Calculated properties

When the (001) surface of TiSiO4 (space group P-421m) (5.7 Å film) is calculated with PBEsol, the EA is 4.9 eV.
We ran r²SCAN on a (010)-oriented surface of Y$_{6}$C$_{2}$N (space group C2/m, no. 12) (5.3-Å-thick slab) and found that its electron work function is 2.9 eV.
We ran r²SCAN on a Sb$_{Sn}$ center in AuSnBi (space group P3m1, no. 156) (1/9 substitution) and found that its DOS within ~0.4 eV of E$_{F}$ is 0.493 states/eV per atom.
We ran r²SCAN on a (101)-oriented surface of Hf$_{3}$RhCu$_{2}$ (space group P4/mmm, no. 123) (9.2-Å-thick slab) and found that its surface energy σ is 2.1 J m⁻².
We ran HISS on a (110)-oriented surface of caesium hexachlororuthenate(IV) (space group Fm$\bar{3}$m, no. 225) (7.2-Å-thick slab) and found that its EA is 4.9 eV.
When a v$_{Mg}^{0}$ center in KMgAuSe$_{2}$ (space group P2/c, no. 13) (30-atom cell, μ$_{i}$ = μ$_{i}$(pure element)) is calculated with vdW-DF2 (remark: doubtful: it includes the strain energy of another functional's geometry), the ΔE$_{f}$ is 3.9 eV.
When wurtz-kesterite Ag$_{2}$ZnSiS$_{4}$ is calculated with HSE06, the a-axis lattice constant is 6.442 angstrom, the lattice constant b is 6.603 angstrom and the c-axis length is 10.21 angstrom.
We ran r²SCAN+SOC on a Be$_{Sn}$ center in RuSn$_{2}$ (space group I4/mcm, no. 140) (1/16 substitution) (remark: doubtful: it includes the strain energy of another functional's geometry) and found that its substitutional energy is 1.2 eV.
When Li$_{2}$PdBr$_{6}$ (space group P$\bar{3}$1m, no. 162) is calculated with r²SCAN, the hole conductivity effective mass (directional harmonic mean) is 2.002 m0.
We ran r²SCAN+D3(BJ) on a sheet of ZrPt$_{2}$Se$_{4}$Te$_{2}$ (space group Cm, no. 8) (layer count 1) and found that its cleavage energy is 0.4 J m⁻².
When an Al$_{Co}^{0}$ center (site 4 of 4) in TiNbCo$_{8}$Al$_{2}$ (space group P3m1, no. 156) (36-atom cell, μ$_{i}$ = μ$_{i}$(pure element)) is calculated with PET-OMat-S (machine-learned potential), the ΔE$_{f}$ is -0.5 eV.
When RhNiCu$_{4}$ (space group P4/mmm, no. 123) is calculated with LDA (remark: without LO-TO splitting), the highest phonon wavenumber at q = 0 (without LO–TO splitting) is 294 cm⁻¹.
We ran HSE06 on Lu$_{5}$Ga$_{3}$O (space group Fmmm, no. 69) and found that its DOS within ~0.4 eV of E$_{F}$ is 0.225 states/eV per atom.
When a neutral Mg-on-Hf antisite (site 1 of 2) in MgHf4S8 (space group C2/m) (26-atom cell) is calculated with r²SCAN+SOC, the DOS within ~0.4 eV of E$_{F}$ is 0.280 states/eV per atom.
We ran PBEsol on Sn$_{4}$GeSiC$_{2}$ (space group Pm, no. 6) and found that its enthalpy of formation is 0.6 eV per atom.
When a neutral O interstitial in Pb3CdSn2Te6 (space group Pm) (24-atom cell, from the pure elements) is calculated with PBEsol, the ΔE$_{f}$ is -0.3 eV.